Computed values

According to r2SCAN, Na2Ti5O10 (P2/m) has a formation energy of -3.0 eV per atom. At the r2SCAN level, a (10-10)-oriented PdCuSb2 surface (P-3m1) shows a work function of 4.7 eV. At the derived from a search for surface states (r2SCAN+rVV10) level, Mg3Be4Te7 (P2_1) (remark: may differ on a face or cut of like energy) shows a share of the crystal's semilocal gap that the face keeps of 95 %. At the G0W0 with spin-orbit coupling level, GaAl3Te6 (P21) shows a computed band gap of 2.3 eV. At the r2SCAN+rVV10 level, AgGaP2S6 (P2_1) shows a magnetic moment of 0.0 μB per atom. At the r2SCAN level, CuMg4Zn4Be6AlTe16 (I-4) shows a magnetic moment of 0.0 μB per atom. According to r2SCAN, NiZn2 (P-62m) has a magnetic moment of 0.0 μB per atom. According to r2SCAN, Ti6Ni17Ge4Si3 (I4mm) has a computed band gap of 0.0 eV. At the r2SCAN level, Sm3Sb5O12 (I-43m) (remark: 4f moments left out) shows a magnetic moment of 0.0 μB per atom. At the r2SCAN level, MgSnF6 (R-3) shows a magnetic moment of 0.0 μB per atom. According to r2SCAN+U+rVV10, LiCa2Mg12Ni4AlO20 (P-1) has a magnetic moment of 0.0 μB per atom. At the RPBE level, a (110)-oriented GdNi7O12 surface (Im-3) shows an adsorption energy of OOH by RPBE of 3.73 eV. At the HSE06 level, ZnGaON (Pmn2_1) shows a formation energy of -1.1 eV per atom. According to PBEsol, Ba6SrCuSn8O24 (Amm2) (remark: the magnetic order is undecided) has a largest atomic moment of 0.56 μB, a magnetisation of 0.02 T and a lead of parallel spins over the best other order of -1 meV per magnetic atom. According to HSE06, Pb3TiO6 (R3) has a volume of 19 Å³ per atom. According to r2SCAN, NaNiVO4 (P4_122) has a formation energy of -2.1 eV per atom. According to r2SCAN, the (210) surface of Ra2MnO3 (Pnma) (remark: on (210), next to O and Ra) has a barrier to splitting adsorbed H2 in r2SCAN of 0.10 eV and a transition-state energy for splitting H2 in r2SCAN of -0.03 eV. According to OFR2, Lu5MgHf2N8 (C2/m) has a magnetic moment of 0.0 μB per atom. According to r2SCAN, the (100) surface of Ni3V2O8 (P21/c) has a surface energy of 0.5 J/m². According to r2SCAN, a (0001)-oriented La2Ni2Se surface (P6_3/mmc) has a surface energy of 1.0 J/m². According to HSE06, RbNaAl2Se4 (C2) has a computed least direct gap of 3.46 eV. According to r2SCAN, Bi3Ga5O12 (P2) has a computed band gap of 2.2 eV. According to LDA, a neutral O vacancy in Si5O(AsO4)6 (R-3) (O-rich) has a formation energy of 2.5 eV. According to DD-r2SCANH with spin-orbit coupling, BaCuP (Pnma) has a computed band gap of 1.6 eV.